Compound; Symmetry; System; Functional; Remark; A_iso(⁶⁹Ga) [MHz]; Dipolar hyperfine coupling T(⁶⁹Ga) (A∥ = A_iso + 2T) [MHz]
wurtzite GaN; No. 186; pair made of a Ga vacancy defect and a substitutional Sn impurity at the Ga site (v_Ga–Sn_Ga), charge +1, spin 3/2, about Cs symmetry, nucleus: Ga with 4 N at 1.93 to 1.94 Å, 1.94 Å from the atom with the most spin, mean of 2 alike; DD-PBE0 on HSE06 geometries; "the ground state is unsure; the isotropic part lacks core polarization"; -31.9; 1.25